Crystal; Symmetry; Case; experiment; Theory; Remark; Result
substrate-free ZrO2 film with a thickness of 6 cation layers, cut parallel to the (001) plane of the polar Pca21 crystal; -; polar axis c, with 1 × (O replaced by 2 F) on each face per 27 Å² cell, faces named by its polarization as cut; -; PBEsol on r²SCAN+rVV10 geometries; "not checked against measurements; the film left that phase as it relaxed, and what it became depends on the search; rough, as the bare film leaves this phase"; reaction energy relative to the bare film per O replaced by 2 F, consuming HF and releasing H2O (negative if favorable) -2.606 eV
beta-Ga2O3; C2/m, no. 12; H interstitial defect paired with a C-for-O substitution, on the O site with 3 Ga neighbours at a mean 1.91 Å, net spin 1 μB at charge +2 and 0 μB at charge +1, in a metastable form at charge +1; -; r²SCAN + one-dimensional multiphonon theory with HSE06 coupling; "it has rearranged away from the named sites; one charge is never the lowest (negative U); the host also self-traps holes; the repulsion is overstated; depends on where the coupling is taken; such values missed their lab check badly, and real capture can be far faster"; hole capture cross section by direct multiphonon emission at 300 K for the defect in charge state +1 1.7e-18 cm²
Co; P63/mmc; (20-21) surface, unreconstructed, terrace ending in a close pair of planes, vicinal to (10-10), lowest-energy edge termination in PBEsol, whose least coordinated atom is Co with 8 neighbours; Co (hcp, P63/mmc): work function = 5 eV; PBEsol; not checked against measurements; work function φ 4.88 eV
β-Si3N4(0001) surface with 6.0 NH2/nm² and 6.0 NH/nm²; -; "reaction N-GaEt2* + NH3 + NH3 → N-GaEt(NH2)* + C2H6 + NH3 (co-reactant's ligand exchange; following N-H* + GaEt3 → N-GaEt2* + C2H6; the grafted Ga is bonded to one N and one NH2 of the surface), 1.50 nm² cell"; -; HSE06-D3(BJ)//r²SCAN+rVV10; -; "computed electronic gap of the thin slab model with its surface states prior to the reaction step 4.34 eV; highest occupied level of the slab relative to the vacuum level before the reaction -5.21 eV; vacuum-aligned lowest empty level of the slab before the surface reaction -0.87 eV; computed gap between the highest occupied and lowest unoccupied levels of the thin slab at the transition state (surface states included) 3.74 eV"
Si vacancy near the pseudomorphic Si0.5Ge0.5/Si(001) interface; -; 4.8 Å into the Si from interface 1, at a site bonded to 4 Si; -; HISS; "one site in one model; the same calculation in HSE06 missed its lab check"; "spacing of the (q/q−1) and (q+1/q) charge transition levels, U_eff = ε(q/q−1) − ε(q+1/q), at q = 0 0.41 eV; spacing of the (q/q−1) and (q+1/q) charge transition levels, U_eff = ε(q/q−1) − ε(q+1/q), at q = -1 0.27 eV"
GaAs; -; Ga-on-As antisite defect paired with a Ga-on-As antisite defect, charge +1, spin 1/2, about Cs symmetry, nucleus: Ga with 3 As at 2.44 to 2.46 Å and 1 Ga at 2.56 Å, 2.56 Å from the atom with the most spin, mean of 2 alike; -; PBEsol on HSE06 geometries; "the ground state is unsure; the isotropic part lacks core polarization"; "isotropic hyperfine parameter a(⁶⁹Ga) 149 MHz; dipolar hyperfine coupling T(⁶⁹Ga) (A∥ = A_iso + 2T) 30.5 MHz"
interstitial Si near the interface of Si4O5N2 on Si(001); -; 4.4 Å into the amorphous Si4O5N2 from interface 1, bonded to 1 N + 1 O at charge +2, bonded to 1 H + 1 N + 1 O + 1 Si at charge 0, Fermi level at the VBM of Si, against Si; -; HISS; "one site in one model; the defect moves or rebonds away from this site; not checked against measurements"; defect formation energy in charge state 0 1.32 eV
AlN; -; C-for-N substitution paired with a B-for-Al substitution, charge 0, spin 1/2, about C1 symmetry, nucleus: Al with 3 N at 1.87 to 1.88 Å and 1 C at 2.10 Å, 2.1 Å from the atom with the most spin; -; DD-PBE0 on HSE06 geometries; -; "²⁷Al CQ 10.7 MHz; site spin magnetisation (Voronoi-cell integration) 0.088 electrons"
hexagonal La2O3; -; Si-for-La substitution paired with a Ge-for-La substitution, charge 0, C1 but nearly Cs symmetry, local vibrational mode: the 4th highest of 4 found about its light atoms; -; r2SCAN; -; "proportion of the vibrational mode's kinetic energy carried by an O neighbour 1.67 Å away from the Si of the defect (greater share of 2 such neighbours) 0.38; kinetic energy distribution (KED) fraction for the more weakly contributing of 2 O atoms located 1.67 Å from the defect Si 0.33; mode kinetic energy fraction on the defect Si 0.18; squared amplitude of the normalised mass-weighted eigenvector on one O atom at a distance of 1.64 Å from the defect Si 0.10"
TiO2; I41/amd, no. 141; anatase structure, in tension along [001], other stresses relaxed; -; PBEsol; "the same calculation in r2SCAN missed its lab check; in r2SCAN an instability sets in before the peak"; ideal tensile strength σ_ideal at the first Cauchy stress maximum 17.7 GPa
a-GaZnO (Ga:Zn = 1:1); -; "Ga atom (with a share of the trapped electrons; neighbours O at 1.85, 1.99 and 2.05 Å; nearest metal Zn at 2.36 Å; 2.46 Å from the defect) at interstitial H (charge -1; as a hydroxyl; nearest metals Ga at 2.5 Å, Ga at 2.6 Å, Zn at 2.6 Å, Zn at 2.9 Å and Zn at 3.4 Å)"; -; LAK on r²SCAN geometries; "such values missed their lab check; a learned potential made the glass; metals trap two of the electrons; includes a lasting rearrangement of the glass"; "⁷¹Ga NMR quadrupolar coupling parameter C_Q -43.5 MHz; ηQ 0.15"
reaction Rh(C2H4)2(Cp)* → Rh(C2H4)2* + (Cp)* on Rh(211) precovered with 11.2 H per nm²; -; 1.78 nm² cell; -; RPBE//rev-vdW-DF2; "an adsorbate's ring lies on the surface, and has nearly left its metal; an adsorbed state may be short-lived; no saddle, as the path falls straight to the products; the reactant is unbound in this method, so this means little"; peak energy of the proposed reaction pathway with respect to the adsorbed reactant 0.29 eV
reaction OH* → H* + O* on Al/Rh-terminated RhAl(110) precovered with 8.9 O per nm²; -; 1.01 nm² cell; -; optB88-vdW//rev-vdW-DF2; "the same calculation in rev-vdW-DF2 missed its lab check on clean surfaces' barriers; the barrier may be too high, as the path starts above the reactants' lowest state; the surface itself rearranges; the layer rearranges into a higher form than its reference, and a lower one may exist; may include a further rebuilding of the surface"; ΔETS relative to the clean surface (gas-phase reference for both) 0.16 eV
CuAl2; I4/mcm, no. 140; random distribution of Ru on the Cu sublattice, 11.9 per 100 lattice sites, or 36% of the Cu sites; -; PBEsol; -; Fermi-level DOS per atom 0.43 states/(eV atom)
regular Al-Sn bond near the interface of amorphous Al2O3 on SnO(001); -; 0.7 Å into the SnO from interface 1, total charge 0, reaction: Al-Sn + HF → Al-F + H-Sn; -; HISS + transition-state theory with a kT/h prefactor; "one path at one site in one model; may include a change elsewhere in the stack; more than one step, with one saddle converged; the end differs between HSE06 and r2SCAN; not checked against measurements"; "log10 of the ZPE-corrected reverse rate constant in s⁻¹ at 125 °C -13.0; log10 of the ZPE-corrected reverse rate constant in s⁻¹ at 400 °C -2.2"
hafnon (HfSiO4); -; Ge-for-Hf substitution, charge +1, spin 1/2, about C1 symmetry, nucleus: O with 1 Si at 1.57 Å and 1 Hf at 2.08 Å, 2.56 Å from the atom with the most spin; -; PBEsol on HSE06 geometries; the sign means little, as η is near 1; ¹⁷O quadrupolar coupling constant CQ -2.35 MHz